Calculated properties

Task: estimate the DFT-PBEsol result for ScFe4AlN2 in P-6m2 (remark: not the ground state).
Answer: volumetric mass density 6.111 g/cm³, average distance from each atom to its closest neighbor 2.103 angstrom, lattice parameter along the a axis 2.862 angstrom, unit cell dimension c 12.39 angstrom and mean Fe-site bond distance (CN = 3) 1.901 angstrom

Q: What does DFT-PBEsol give for tetragonal GaNO₄ in No. 82?
A: The volumetric mass density is 3.693 g/cm³, the average distance from each atom to its closest neighbor is 1.460 angstrom, the lattice parameter along the a axis is 4.535 angstrom, the unit cell dimension c is 6.460 angstrom and the mean Ga-site bond distance (CN = 4) is 1.870 angstrom.

Task: estimate the DFT-r2SCAN result for In3ScN4 in P3m1.
Answer: volumetric mass density 6.055 g/cm³, average distance from each atom to its closest neighbor 2.137 angstrom, lattice parameter along the a axis 3.544 angstrom, unit cell dimension c 11.23 angstrom and mean Sc-site bond distance (CN = 4) 2.112 angstrom

Task: estimate the DFT-PBEsol result for hexagonal MgS in No. 186.
Answer: volumetric mass density 2.077 g/cm³, average distance from each atom to its closest neighbor 2.445 angstrom, lattice parameter along the a axis 3.997 angstrom, unit cell dimension c 65.14 angstrom and mean Mg-site bond distance (CN = 4) 2.446 angstrom
Experimentally, MgS (Fm-3m) has a density of 2.68 g/cm³ (pycnometry).

Q: What does DFT-PBE give for orthorhombic TaScSr₂O₆ in No. 38?
A: The volumetric mass density is 6.031 g/cm³, the average distance from each atom to its closest neighbor is 2.129 angstrom, the lattice parameter along the a axis is 8.225 angstrom, the b is 5.764 angstrom, the unit cell dimension c is 5.774 angstrom and the mean Sr-site bond distance (CN = 12) is 2.904 angstrom.

Q: What does PBE+D3(BJ) give for trigonal ordered In₀.₂₅Ga₀.₇₅Te in No. 156?
A: The volumetric mass density is 5.547 g/cm³, the average distance from each atom to its closest neighbor is 2.629 angstrom, the lattice parameter along the a axis is 4.129 angstrom, the unit cell dimension c is 16.91 angstrom and the mean Te-site bond distance (CN = 3) is 2.727 angstrom.

Q: What does DFT-PBE give for Si in Ia-3?
A: The volumetric mass density is 2.520 g/cm³, the average distance from each atom to its closest neighbor is 2.343 angstrom, the lattice parameter along the a axis is 6.666 angstrom and the mean Si-site bond distance (CN = 4) is 2.384 angstrom.
When it is measured, the density is 2.559 g/cm³ (Si-III (gamma), cubic, metastable, after pressure release) and a = 6.64 Å (BC8, phase formed at high pressure).

Q: What does DFT-PBE give for rhombohedral AlMo₄Se₈ in No. 160?
A: The volumetric mass density is 6.368 g/cm³, the average distance from each atom to its closest neighbor is 2.455 angstrom, the lattice parameter along the a axis is 7.315 angstrom, the unit cell dimension c is 17.60 angstrom and the min. NN distance for Mo is 2.469 angstrom.

Q: What does DFT-PBE give for Ti in Im-3m?
A: The volumetric mass density is 4.604 g/cm³, the average distance from each atom to its closest neighbor is 2.820 angstrom, the lattice parameter along the a axis is 3.256 angstrom and the mean Ti-site bond distance (CN = 8) is 2.820 angstrom.
As measured, it has a density of 4.4 g/cm³ (β, bcc, high-temperature phase) and a = 3.3 Å (β (bcc)).

Q: What does DFT-PBE give for tetragonal TiSiO₄ in No. 113?
A: The volumetric mass density is 4.161 g/cm³, the average distance from each atom to its closest neighbor is 1.814 angstrom, the lattice parameter along the a axis is 4.416 angstrom, the unit cell dimension c is 5.727 angstrom and the mean Ti-site bond distance (CN = 6) is 1.959 angstrom.

Task: estimate the DFT-PBE result for tetragonal AlNi₆Cu in No. 123.
Answer: volumetric mass density 8.170 g/cm³, average distance from each atom to its closest neighbor 2.512 angstrom, lattice parameter along the a axis 5.028 angstrom, unit cell dimension c 3.559 angstrom and mean Cu-site bond distance (CN = 12) 2.513 angstrom

Task: estimate the DFT-PBEsol result for tetragonal CdSrAsF in No. 129.
Answer: volumetric mass density 5.954 g/cm³, average distance from each atom to its closest neighbor 2.624 angstrom, lattice parameter along the a axis 4.254 angstrom, unit cell dimension c 9.062 angstrom and mean As-site bond distance (CN = 4) 2.751 angstrom

Q: What does rVV10 give for monoclinic CoCl₂ in No. 12?
A: The volumetric mass density is 3.476 g/cm³, the average distance from each atom to its closest neighbor is 2.451 angstrom, the lattice parameter along the a axis is 6.220 angstrom, the b is 3.564 angstrom, the unit cell dimension c is 5.594 angstrom and the ∠(a, c) of the conventional cell is 90.07 deg.
In the lab, CoCl2 (hexagonal, R-3m) shows a density of 3.36 g/cm³ (298 K).

Q: What does PBE+D3(BJ) give for orthorhombic AlB₅P₆ in No. 38?
A: The volumetric mass density is 2.268 g/cm³, the average distance from each atom to its closest neighbor is 1.881 angstrom, the lattice parameter along the a axis is 6.817 angstrom, the b is 3.277 angstrom, the unit cell dimension c is 17.49 angstrom and the average P-site bond length (first coordination sphere) is 1.878 angstrom.

Q: What does DFT-r2SCAN give for cubic Ti₂SrPbO₆ in No. 225?
A: The volumetric mass density is 6.670 g/cm³, the average distance from each atom to its closest neighbor is 2.126 angstrom, the lattice parameter along the a axis is 7.854 angstrom and the mean Pb-site bond distance (CN = 12) is 2.777 angstrom.

Q: What does DFT-PBEsol give for orthorhombic Ag₈Na₂Te₃Se₃ in No. 25?
A: The volumetric mass density is 6.797 g/cm³, the average distance from each atom to its closest neighbor is 2.776 angstrom, the lattice parameter along the a axis is 4.147 angstrom, the b is 10.66 angstrom, the unit cell dimension c is 8.447 angstrom and the mean Na-site bond distance (CN = 20) is 3.822 angstrom.